* YAgOTe (space group P3m1): GGA-PBE density of states within about 0.2 eV of the Fermi level 0.291 states/eV per atom, mean Fermi velocity 2.886 10⁵ m/s